Computed values

Within r²SCAN+rVV10, NbAgK2S4 (Fddd) is found to have an E_form of -1.16 eV atom⁻¹.
Sc2PtAs (P21/m) was studied in r2SCAN, where its E_form equals -1.33 eV atom⁻¹.
VMo2O6 (P42/mnm) was studied in r²SCAN+U+rVV10, where its E_form equals -2.19 eV atom⁻¹.
Mg8Zn3SnTe12 (P1) was studied in r²SCAN+rVV10, where its E_form equals -0.79 eV atom⁻¹.
Within HSEsol, Hg3Mg8PbSe12 (P1) is found to have an E_form of -1.03 eV atom⁻¹.
Within r2SCAN, SrC2O2N2 (R3c) is found to have an E_form of -1.37 eV atom⁻¹.
MgGa2Se4 (R-3m) was studied in rev-vdW-DF2, where its E_form equals -0.77 eV atom⁻¹.
Within r2SCAN, Pt6FeTa (P4/mmm) is found to have an E_form of -0.55 eV atom⁻¹.
Within r²SCAN+U, Co-åkermanite (CoCa2Si2O7) is found to have an E_form of -3.00 eV atom⁻¹.
breathing pyrochlore Cr4InCuS8 was studied in r2SCAN, where its E_form equals -0.98 eV atom⁻¹.
Zn3In2Se6 (R3) was studied in r²SCAN+rVV10, where its E_form equals -0.75 eV atom⁻¹.
Hf2CoP (P21/m) was studied in r2SCAN, where its E_form equals -0.93 eV atom⁻¹.